Computed values

- CsCl-type LuPd: r²SCAN (remark: not checked against measurements) total Fermi surface area, summed over both spins 36.3 Å⁻², average carrier speed at the Fermi level 8.78 ×10⁵ m/s, density of states at the Fermi level 0.519 states/(eV atom)
- beta-Si3N4 (P63/m, no. 176), hafnium dopant on a silicon site (Hf_Si), neutral defects at 1e20 cm⁻³: r²SCAN + T-matrix and Boltzmann transport (remark: this method missed its lab check; this method makes the pure crystal's conductivity far too high) lattice thermal conductivity perpendicular to the c axis at 300 K 43.2 W/(m·K), lattice contribution to the thermal conductivity in the c direction at 300 K 82.1 W/(m·K)
- SrPdAs (P63/mmc, no. 194), DFT-r2SCAN optimised crystal structure: r²SCAN + Boltzmann transport with a constant relaxation time (remark: this method missed its lab check on Hall coefficients for a constant mean free path; so anisotropic that a polycrystal's value can lie far from the mean) ordinary low-field Hall coefficient R_H for B ∥ a at 295 K (negative for electrons) 2.03 ×10⁻¹⁰ m³/C, low-field ordinary Hall coefficient R_H at 295 K for B ∥ c 4.52 ×10⁻¹⁰ m³/C, ordinary Hall coefficient R_0 in the weak-field limit at 295 K, averaged over directions (negative for electron-like carriers) 2.86 ×10⁻¹⁰ m³/C
- KCu4As2 (R-3m, no. 166), DFT-r2SCAN optimised crystal structure: LAK + Boltzmann transport with a constant relaxation time (remark: the same calculation in r2SCAN missed its lab check on Hall coefficients for a constant mean free path; the mean Hall coefficient's sign depends on the scattering that is assumed; so anisotropic that a polycrystal's value can lie far from the mean; numerically unsure, as it hardly conducts in one direction) ordinary low-field Hall coefficient R_H for B ∥ a at 295 K (negative for electrons) -1.80 ×10⁻¹⁰ m³/C, low-field ordinary Hall coefficient R_H at 295 K for B ∥ c 4.16 ×10⁻¹⁰ m³/C, ordinary Hall coefficient R_0 in the weak-field limit at 295 K, averaged over directions (negative for electron-like carriers) 0.186 ×10⁻¹⁰ m³/C